## Ca1 Pd1 Zn11 (space group No. 2), Ag substituting for Zn (next to 1 Ca, 1 Pd and 12 Zn), site fraction 1/22
HSE results
density of states within about 0.4 eV of the Fermi energy: 0.289 states/eV per atom

## A15 Mo<sub>3</sub>Al, Sn substituting for Mo, site fraction 1/24
optB88-vdW results
density of states within about 0.4 eV of the Fermi energy: 0.528 states/eV per atom

## Ta4CrW3N4 (space group I4mm)
r²SCAN results
density of states within about 0.4 eV of the Fermi energy: 0.285 states/eV per atom
modulus of rigidity (Hill average): 191.3 GPa
Hill Young's modulus E<sub>H</sub>: 481.7 GPa
E<sub>mix</sub> (ref. TaCrN and TaWN, both P4/nmm): 9.104 meV atom⁻¹
Hill-averaged Poisson ratio: 0.259
polycrystalline longitudinal sound velocity: 6.093 km/s

## 4Ha-TaSe<sub>2</sub>, Bi substituting for Se (site 3 of 4), site fraction 1/24
HSE06+D3(BJ) results
density of states within about 0.4 eV of the Fermi energy: 0.547 states/eV per atom